At the transition-state theory with Eckart tunneling on r2SCAN-D4//ωB97X-D3(BJ) level, the gas-phase ligand exchange RuCl4 + GeH4 → RuHCl3 + GeH3Cl (remark: not checked against measurements; a ground state's spin is unsure; spin-contaminated) shows a log₁₀ of the second-order rate constant (cm³ molecule⁻¹ s⁻¹) in the infinite-pressure limit at 100 °C of -19.6, a log₁₀ of the second-order rate constant (cm³ molecule⁻¹ s⁻¹) in the infinite-pressure limit at 200 °C of -18.2, a log₁₀ of the second-order rate constant (cm³ molecule⁻¹ s⁻¹) in the infinite-pressure limit at 300 °C of -17.2 and a log₁₀ of the second-order rate constant (cm³ molecule⁻¹ s⁻¹) in the infinite-pressure limit at 400 °C of -16.5.
According to transition-state theory with Eckart tunneling on r2SCAN-D4//ωB97X-D3(BJ), the gas-phase ligand exchange Ir(acac)(cod) + Al(CH3)3 → Ir(CH3)(cod) + Al(acac)(CH3)2 (acac: acetylacetonate, cod: 1,5-cyclooctadiene) (remark: not checked against measurements; a lower saddle may exist; overstated, as the saddle lies below the reactants; the pair may be trapped as a complex) has a log₁₀ of the second-order rate constant (cm³ molecule⁻¹ s⁻¹) in the infinite-pressure limit at 100 °C of -10.1, a log₁₀ of the second-order rate constant (cm³ molecule⁻¹ s⁻¹) in the infinite-pressure limit at 200 °C of -11.2, a log₁₀ of the second-order rate constant (cm³ molecule⁻¹ s⁻¹) in the infinite-pressure limit at 300 °C of -12.0 and a log₁₀ of the second-order rate constant (cm³ molecule⁻¹ s⁻¹) in the infinite-pressure limit at 400 °C of -12.5.